First-principles data

crystal & space group & case & theory & result \\
\hline
ZrLiSe$_{2}$ & P$\bar{3}$m1, #164 & (11$\bar{2}$0)-oriented surface, 11.0 Å film & r2SCAN+SOC & density of states within about 0.2 eV of the Fermi energy 0.375 states/eV per atom \\
EuFe2P2 (101) surface & I4/mmm & 3.5 Å thin film & PBEsol+U+SOC & density of states within about 0.2 eV of the Fermi energy 0.952 states/eV per atom; highest spin moment of any atom 6.671 Bohr magnetons; maximum absolute site-resolved orbital moment m$_{orb}$ 0.087 Bohr magnetons \\